First-principles data

* free-standing (001) slab of monoclinic (P21/c) ZrO$_2$ with 6 cation layers, p(2×1), clean surfaces, 2 Lu on Zr sites plus 1 O vacancy per 54 Å², dopants one cation layer below the surface: PBEsol on r2SCAN+rVV10 geometries (remark: not checked against measurements; includes a move of the O vacancy to the surface) solution energy (taking up bixbyite Lu2O3 and giving off monoclinic ZrO2) 0.092 eV per Lu, change on doping in the vacuum-level step (face near the dopants minus far face) -1.31 eV